DFT results

With revPBE+D3(BJ), we obtain for SnSi2O6 (C2) a hole conductivity effective mass (directional harmonic mean) of 2.808 m₀.
Calculations on Ti3VB4 (Pm) (+1% (001) biaxial strain) with GGA-PBE yield an average DOS within approximately ±0.2 eV of the Fermi level of 0.509 states/eV per atom, a strain energy per atom of 3.146 meV/atom and an average in-plane stress (tensile positive) of 4.854 GPa.
With GFN1-xTB (tight binding), we obtain for InGa2As3 (P3m1) (+1.6% biaxial strain in the (10-10) plane) a strain energy per atom of 3.897 meV/atom and an average in-plane stress (tensile positive) of 1.605 GPa.
Calculations on SrBi (Cmcm) with GGA-PBE yield a mean atomic volume of 38 Å³ per atom.